DFT results

Cs2ZrF6(10-10) slab (P-3m1), 10.7 Å thick film by HSE06@PBE → electron affinity χ 0.53 eV
Sr2TiSnO6(100) slab (I4/m), 8.5 Å thick film by DFT (PBE) → electron affinity χ 3.74 eV
In2S3 (R-3c), (0001) surface, 5.9 Å film by HSE06@PBE → electron affinity χ 4.22 eV
α-Sn(111) slab, 3.8 Å slab, dangling bonds saturated with H by DFT (PBEsol) → electron affinity χ 4.28 eV